First-principles data

ilmenite-type MgGeO3 [R-3], (0001) surface, 18.6 Å film by DFT (PBE) => electron affinity 2.16 eV
RuNiAl₆ [P6̄m2], (112̄0)-oriented surface, 6.3 Å film by DFT-LDA => density of states within about 0.2 eV of the Fermi level 0.320 states/eV per atom
TiMoAl₄ [C2/m] by DFT (PBEsol) => density of states within about 0.4 eV of the Fermi level 0.482 states/eV per atom, shear modulus (Hill average) 83.79 GPa, Young's modulus (Hill average) 207.7 GPa
Sn₂GeSiO₈ [C2], neutral Liᵢ, 24-atom cell by r2SCAN meta-GGA => largest shift of a host atom 0.237 Å
In₂AlPAs₂ [Cm], (0 1 0)-oriented surface, 4.1 Å film by RPBE => ionization potential 5.23 eV
Sc₂InAl₂N₅ [R3̄m], neutral Al(In), 40-atom cell by r2SCAN meta-GGA => mean outward shift of the defect site's first shell of neighbours -0.127 Å, largest shift of a host atom 0.128 Å
MgZn₃S₂Se₂ [P3m1] by PBE0@PBE => computed band gap 3.21 eV
löllingite (FeAs₂), (0 1 0)-oriented surface, 14.7 Å film by PET-OMat-S+D3(BJ) (machine-learned potential) => surface energy 1.75 J/m²
TiSn₃S₆Se₂ [Cm], neutral S(Se) (next to 3 Sn), 24-atom cell by DFT (PBE) => mean outward shift of the defect site's first shell of neighbours -0.015 Å, largest shift of a host atom 0.022 Å
TiCl3, sheet by DFT (PBE) => density of states within about 0.4 eV of the Fermi level 0.697 states/eV per atom, spin polarisation near the Fermi level 96.88 %, largest spin moment on one atom 0.752 μB
HgZn₂S₃ [P6₃mc], neutral v(Zn) (site 2 of 2), 36-atom cell, from the pure elements by DFT (PBE) => formation energy 3.69 eV
α-cristobalite SiO₂, (0 0 1)-oriented surface, 7.0 Å film by DFT-LDA => ionization potential 8.33 eV [measured: SiO2 (amorphous): ionisation energy 9.4 eV]
TiPtSe₃Te, As(Te) in a sheet, 12.5% As by DFT (PBE) (remark: doubtful) => work function 4.49 eV
VTaNbC₃ [P3m1], Hf(Nb), 1 in 4 by DFT-LDA (remark: doubtful: the cells may differ in a second way, such as a distortion that only some of them made, so their differences needn't come from the stated change) => density of states within about 0.4 eV of the Fermi level 0.369 states/eV per atom
LaCu₄Ni [Cmmm] by DFT (PBE) => density of states within about 0.4 eV of the Fermi level 0.533 states/eV per atom
PbSn₂O₃ [P4/nmm] by rev-vdW-DF2 => lattice constant a 3.899 Å, lattice constant c 14.89 Å
Sn₂S₃Te [P3m1] by PBEsol+D3 => density of states within about 0.4 eV of the Fermi level 0.230 states/eV per atom
corundum-type Ti₂O₃ by DFT (PBE) (remark: doubtful: it includes the strain energy of another functional's geometry) => formation energy -2.89 eV per atom [measured: formation enthalpy -1518 kJ/mol, or -3.147 eV/atom (298 K)]
Al₃NPAs [P3m1], Se(As) (site 2 of 2), 1 in 8 by DFT (PBE) (remark: doubtful: the moment doesn't fit the electron count, so bands are partly filled on this k-mesh) => net spin moment of the cell 0.784 μB, largest spin moment on one atom 0.096 μB
BeCd4Se2Te3 [Cm], (010) surface, 8.7 Å film by r2SCAN meta-GGA => ionization potential 5.78 eV
GeSb₂SeTe₃, neutral v(Sb) (next to 3 Se and 3 Te) in a sheet, 28-atom cell, from the pure elements by MACE-MPA-0 (machine-learned potential) => formation energy 0.60 eV
ZnGeO₃ ilmenite, neutral Zn(Ge), 40-atom cell, from the pure elements by r2SCAN meta-GGA => formation energy 4.34 eV
MoS₂, neutral v(Mo) in a sheet, 36-atom cell by AM05 => computed widest gap near the Fermi level 0.621 eV, computed gap between filled and empty levels 0.106 eV
Sc₆TaNbO₁₄ [C2] by r2SCAN meta-GGA => volume 11.7 Å³ per atom
BaCu₂PAs [I4mm] by PET-MAD-S 1.6 (machine-learned potential) => volume 20.0 Å³ per atom
CoAl2 [P-3m1], Ga substituting for Al, 5.56% Ga by DFT (PBEsol) => lattice constant a 2.759 Å, lattice constant c 6.061 Å, mean distance from the doped site to its 3 nearest neighbours 2.449 Å, change in volume per atom 0.027 %
BaTiO₃ [Amm2], neutral Hᵢ, 30-atom cell, from the pure elements by MACE-MPA-0 (machine-learned potential) => formation energy 0.46 eV
NbZrCN [P4/mmm], (1 1 0)-oriented surface, 9.0 Å film by DFT-LDA (remark: doubtful: it includes the strain energy of another functional's geometry) => surface energy 1.77 J/m²
HfO2 [P42/nmc] by DFT (PBE) (remark: doubtful) => mean distance to the nearest neighbour 2.081 Å, shortest distance between two atoms 2.081 Å
Na₄SnS₄ [P4̄2₁c], (0 0 1)-oriented surface, 6.9 Å film by DFT (PBEsol) => electron affinity 3.79 eV
InGaS₂, freestanding sheet by r2SCAN meta-GGA => ionization potential 6.62 eV
NbSnS₂Se₂ [P3m1], Sb(Nb), 1 in 4 by rev-vdW-DF2 => substitution energy 1.95 eV